Computed values

According to DFT (PBEsol), the (10-11) surface of NiAl6 (space group R-3) (13.8 Å film) has a density of states within about 0.2 eV of the Fermi level of 0.387 states/eV per atom.
According to PBEsol+DMFT, Cr<sub>Mn</sub> in MnFeSn<sub>4</sub> (space group I422, #97) (on 1 of 4 sublattice sites) has a largest lasting moment of a d shell in the paramagnet of 2.825 μB and a largest instantaneous moment of a d shell of 3.266 μB.